Task: estimate the transition-state theory on HSE06-D3(BJ)//r2SCAN+rVV10 result for dicarbonyl(methylcyclopentadienyl)(nitrosyl)molybdenum adsorbed on a full inhibitor layer of acetic acid (bound by AcOH + OH* → C2H3O2* + H2O; 3.4 per nm²), less one molecule per cell, on a-SiO₂ slab with 4.1 surface OH per nm² (lateral cell area: 1.45 nm²) (remark: not checked against measurements; one patch of a glass that a learned potential made; the slab has a lower form; with estimated vibrations).
Answer: Arrhenius activation energy of molecular desorption at 250 °C 0.66 eV, lg(k_des/s⁻¹), molecular desorption, T = 150 °C 10.0, lg(k_des/s⁻¹), molecular desorption, T = 250 °C 11.5 and lg(k_des/s⁻¹), molecular desorption, T = 350 °C 12.5

Task: estimate the ωB97M-V//r2SCAN+rVV10 result for the reaction [C4H9S]* + ZrCl4 → Cl* + [C4H9S]ZrCl3 at a full inhibitor layer of butanethiol (bound by BuSH + OH* → C4H9S* + H2O; 3.3 per nm²) on a-HfO₂ slab with 6.7 surface OH per nm² (lateral cell area: 1.19 nm²) (remark: not checked against measurements; in the adsorbed product the ligand only bridges to the surface; one patch of a glass that a learned potential made).
Answer: ΔE_rxn (separated reactants → adsorbed products) -1.07 eV

Q: What does transition-state theory on r2SCAN+rVV10 give for bis(cyclopentadienyl)dihydridomolybdenum adsorbed on a full inhibitor layer of aniline (bound by aniline → C6H6N* + ½ H2; 2.7 per nm²) on bare W(110) slab (lateral cell area: 1.48 nm²) (remark: not checked against measurements; with estimated vibrations)?
A: The Arrhenius activation energy of molecular desorption at 250 °C is 0.80 eV, the lg(A/s⁻¹) for desorption of the undissociated molecule, T = 250 °C is 17.0, the lg(k_des/s⁻¹), molecular desorption, T = 150 °C is 7.5, the lg(k_des/s⁻¹), molecular desorption, T = 250 °C is 9.4 and the lg(k_des/s⁻¹), molecular desorption, T = 350 °C is 10.6.

Task: estimate the transition-state theory on optB88-vdW//r2SCAN+rVV10 result for the reaction Hf(NMe2)4 → C8H23HfN4* + H* (by C-H scission; Hf(NMe2)4 = tetrakis(dimethylamido)hafnium) at a full inhibitor layer of isopropanol (bound by iPrOH → C3H7O* + ½ H2; 3.4 per nm²) on bare Cu(111) slab (1.48 nm² slab cell, gas phase at 10 Pa) (remark: not checked against measurements; with estimated vibrations).
Answer: base-10 logarithm of the unimolecular rate constant from the adsorbed state in s⁻¹ at 250 °C -2.5

Q: What does transition-state theory on optB88-vdW//r2SCAN+rVV10 give for the reaction Mo(CO)6 → Mo(CO)5* + CO* at a full inhibitor layer of 1,3-dimethylimidazol-2-ylidene (bound by IMe → C5H7N2* + ½ H2; 3.4 per nm²) on bare TiN(100) (1.78 nm² cell, gas at 10 Pa) (remark: not checked against measurements; an unconfirmed saddle; its electronic state is in doubt; the adsorbed precursor is ionized, so this holds only at about one per cell; with estimated vibrations)?
A: The activation energy for reaction out of the adsorbed state from the Arrhenius equation at 250 °C is 0.54 eV, the base-10 logarithm of the unimolecular rate constant from the adsorbed state in s⁻¹ at 250 °C is 5.4 and the log10(r_fwd / s⁻¹) per site at 250 °C, reverse reaction neglected is 1.8.

Task: estimate the transition-state theory on rev-vdW-DF2//r2SCAN+rVV10 result for the reaction O-[C3H9Si]* + HfCl4 → O-HfCl3* + [C3H9Si]Cl at a full inhibitor layer of (dimethylamino)trimethylsilane (bound by SiMe3(NMe2) + H* → SiC3H9* + C2H7N; 3.4 per nm²), less one molecule per cell, on Si(100)-2×1 fully covered by H–Si–Si–OH dimers with the same orientation along the row (1.18 nm² slab cell, gas phase at 10 Pa) (remark: not checked against measurements; with estimated vibrations).
Answer: base-10 logarithm of the unimolecular rate constant from the adsorbed state in s⁻¹ at 250 °C -6.4

Q: What does transition-state theory on optB88-vdW//r2SCAN+rVV10 give for the reaction RuO4 → RuO3* + O* at a full inhibitor layer of butanoic acid (bound by nPrCOOH → C4H7O2* + ½ H2; 6.3 per nm²) on bare Ru(0001) slab (1.57 nm² slab cell, gas phase at 10 Pa) (remark: not checked against measurements; from a constrained structure, not a true saddle; the adsorbed precursor is ionized, so this holds only at about one per cell; the inhibitors move aside, over an unknown barrier; the rate leaves out the wait in a deeper state, so may be far too fast; the top may be a constrained point on the way into the layer; with estimated vibrations)?
A: The base-10 logarithm of the unimolecular rate constant from the adsorbed state in s⁻¹ at 250 °C is -13.2.

Task: estimate the transition-state theory on rev-vdW-DF2//r2SCAN+rVV10 result for the reaction [C3H4F3S]* + MoO2Cl2 → Cl* + [C3H4F3S]MoO2Cl* at a full inhibitor layer of CF3C2H4SH (bound by CF3C2H4SH → C3H4SF3* + ½ H2; 5.9 per nm²), less one molecule per cell, on bare Mo(110) slab (1.54 nm² slab cell, gas phase at 10 Pa) (remark: not checked against measurements; from a constrained structure, not a true saddle; the reference layer relaxed to a lower form; the top may be a constrained point on the way into the layer; with estimated vibrations).
Answer: base-10 logarithm of the unimolecular rate constant from the adsorbed state in s⁻¹ at 400 °C 2.4

Q: What does optB88-vdW//r2SCAN+rVV10 give for the reaction Si-H* + B2H6 → Si-B2H5* + H2 on Si₀.₅Ge₀.₅(100)-(2×1) with the dangling bond of each dimer atom saturated by one H (lateral cell area: 1.22 nm²) (remark: not checked against measurements; one random arrangement of the alloy)?
A: The ΔE_rxn (separated reactants → adsorbed products) is -0.15 eV, the energy of the separated products relative to the separated reactants is -0.09 eV and the energy required to desorb the gaseous product is 0.07 eV.